Simulation summary

Calculations on the reaction O-H* + SiH2I2 → O-SiHI2* + H2 on methylated amorphous SiO2 with 2.8 Si-CH3/nm² and 1.4 OH/nm² (model of SiOCH) (1.45 nm² cell, gas at 10 Pa) with transition-state theory on HSE06-D3(BJ)//r2SCAN+rVV10 (remark: r2SCAN+rVV10 missed its lab check on sticking probabilities; one patch of a glass that a learned potential made; the slab may have a lower form; with estimated vibrations) yield a log10 of the net rate per site in s⁻¹ at 150 °C, for this reaction in the absence of competing ones of -10.5, a log10 of the net rate per site in s⁻¹ at 250 °C, for this reaction in the absence of competing ones of -8.9, a log10 of the net rate per site in s⁻¹ at 350 °C, for this reaction in the absence of competing ones of -7.8 and a log10 of the net rate per site in s⁻¹ at 450 °C, for this reaction in the absence of competing ones of -6.9.

Calculations on the reaction N-H* + MoO2Cl2 → N-MoO2Cl* + HCl at a full inhibitor layer of dichlorodimethylsilane (bound by SiMe2Cl2 + H* → SiC2H6Cl* + HCl; 2.6 per nm²) on a-Si3N4 surface bearing 4.3 NH2 groups and 4.3 NH groups per nm² (1.16 nm² cell, gas at 10 Pa) with transition-state theory on rev-vdW-DF2//r2SCAN+rVV10 (remark: not checked against measurements; its edge-sharing tetrahedra may be unusually reactive; one patch of a glass that a learned potential made; the slab has a lower form; with estimated vibrations) yield a log10 of the net rate per site in s⁻¹ at 250 °C, for this reaction in the absence of competing ones of -8.0, a log10 of the net rate per site in s⁻¹ at 400 °C, for this reaction in the absence of competing ones of -6.6 and a log10 of the net rate per site in s⁻¹ at 550 °C, for this reaction in the absence of competing ones of -5.7.

With transition-state theory on rev-vdW-DF2//r2SCAN+rVV10, we obtain for the reaction Hf(NO3)4 → HfN4O12* (with its ring open) at a full inhibitor layer of aniline (bound by aniline → C6H6N* + ½ H2; 1.9 per nm²), less one molecule per cell, on bare Ru(0001) (1.57 nm² cell, gas at 10 Pa) (remark: not checked against measurements; from a constrained structure, not a true saddle; other bonds change too; with estimated vibrations) a log10 of the net rate per site in s⁻¹ at 150 °C, for this reaction in the absence of competing ones of 4.1, a log10 of the net rate per site in s⁻¹ at 250 °C, for this reaction in the absence of competing ones of 4.0 and a log10 of the net rate per site in s⁻¹ at 350 °C, for this reaction in the absence of competing ones of 4.0.

With transition-state theory on r2SCAN+rVV10, we obtain for the reaction O-H* + Hf(MeCp)2Me(OMe) → O-Hf(MeCp)2Me* + MeOH (Hf(MeCp)2Me(OMe) = methoxo(methyl)bis(methylcyclopentadienyl)hafnium) on amorphous Al2O3 with 7.2 OH/nm² (2.22 nm² cell, gas at 10 Pa) (remark: this method missed its lab check on sticking probabilities; a lower path may exist; includes a rearrangement of the surface; one patch of a glass that a learned potential made; the slab has a lower form; with estimated vibrations) a log10 of the net rate per site in s⁻¹ at 150 °C, for this reaction in the absence of competing ones of 2.7, a log10 of the net rate per site in s⁻¹ at 250 °C, for this reaction in the absence of competing ones of 1.3, a log10 of the net rate per site in s⁻¹ at 350 °C, for this reaction in the absence of competing ones of 0.4 and a log10 of the net rate per site in s⁻¹ at 450 °C, for this reaction in the absence of competing ones of -0.3.

With transition-state theory on rev-vdW-DF2//r2SCAN+rVV10, we obtain for the reaction Hf(NMe2)4 → Hf(NMe2)3* + NMe2* (Hf(NMe2)4 = tetrakis(dimethylamido)hafnium) at a full inhibitor layer of C6H6 (bound by C6H6 → C6H5* + ½ H2; 2.7 per nm²) on clean tungsten (110) surface (1.48 nm² cell, gas at 10 Pa) (remark: not checked against measurements; from a constrained structure, not a true saddle; the final products' energy is unknown; the inhibitors move aside, over an unknown barrier; with estimated vibrations) a log10 of the net rate per site in s⁻¹ at 150 °C, for this reaction in the absence of competing ones of -33.6, a log10 of the net rate per site in s⁻¹ at 250 °C, for this reaction in the absence of competing ones of -28.6 and a log10 of the net rate per site in s⁻¹ at 350 °C, for this reaction in the absence of competing ones of -25.1.